Calculations on Co5W in P-62m (using the CuCo5 cell parameters) with HISS (remark: doubtful: the cell isn't fully relaxed) yield a density of states N(E) averaged over approximately E_F ± 0.2 eV of 0.354 states/eV per atom, a spin polarisation near the Fermi level of -27.61 % and a maximum site-projected spin moment of 2.058 μ_B.